Calculated properties

monoclinic ZrO₂ [No. 14], gallium–vacancy defect pair (Ga(Zr)–V(O)), charge +2, spin 1/2, on the O site with 3 Zr at a mean 2.09 Å, about C1 symmetry, nucleus: Zr with 7 O at 2.03 to 2.68 Å, 2.68 Å from the atom with the most spin by r2SCAN on HSE06 geometries (remark: the isotropic part lacks core polarization; in a test radical the isotropic part was over 25% off the all-electron value) => ⁹¹Zr dipolar hyperfine term T (A∥ = a_iso + 2T) 0.27 MHz
zircon (ZrSiO₄), fluorine–nitrogen defect pair (F(O)–N(O)), charge +1, spin 1/2, about Cs symmetry, nucleus: Zr with 6 O at 2.07 to 2.25 Å, 1 N at 2.22 Å and 1 F at 2.61 Å, 2.22 Å from the atom with the most spin by HSE06 (remark: the isotropic part lacks core polarization) => ⁹¹Zr dipolar hyperfine term T (A∥ = a_iso + 2T) 1.07 MHz
HfZrO4 [Pc], C on O's site next to Si on Hf's site, polar orthorhombic phase, Hf and Zr in alternate (001) planes, charge +1, spin 1/2, on the O site with 2 Hf and 1 Zr at a mean 2.11 Å, about C1 symmetry, nucleus: Zr with 7 O at 2.02 to 2.87 Å and 1 C at 2.45 Å, 2.45 Å from the atom with the most spin by r2SCAN on HSE06 geometries (remark: the isotropic part lacks core polarization; in a test radical the isotropic part was over 25% off the all-electron value) => ⁹¹Zr dipolar hyperfine term T (A∥ = a_iso + 2T) 0.75 MHz